| crystal | space group | case | functional | ρ<sub>ph</sub>(300 K) from r2SCAN with any SOC correction [micro-ohm cm] | r2SCAN electron mean free path at room temperature, including any spin-orbit correction [nm] |
|---|---|---|---|---|---|
| BaCu<sub>2</sub>Ge | R-3m | spin-orbit: if heavy | phonons alone in r²SCAN, at 300 K | 35.27 | 5.5 |